I4/mmm BaO2(001) on R-3m Sr2NBr(10-11); r²SCAN+rVV10; interfacial work of separation 0.39 J/m^2; shortest interatomic distance across the interface 2.54 Å; interfacial dipole shift -0.87 eV
NiSi(011) covered by Sb(0001); r²SCAN+rVV10; interfacial work of separation 1.14 J/m^2; effective work of adhesion min(W_sep, 2γ_metal) 0.60 J/m^2; Young's contact angle 0 degrees; interface spacing 1.83 Å
film of LuN(100) [Fm-3m] on La2O3(0001) [P-3m1]; r²SCAN+rVV10; interfacial work of separation 1.35 J/m^2; shortest interatomic distance across the interface 2.24 Å; interfacial dipole shift 0.46 eV
B-terminated TiB2(0001) covered by Li(110); r²SCAN+rVV10; interfacial work of separation 4.48 J/m^2; effective work of adhesion min(W_sep, 2γ_metal) 1.10 J/m^2; Young's contact angle 0 degrees; interface spacing 1.48 Å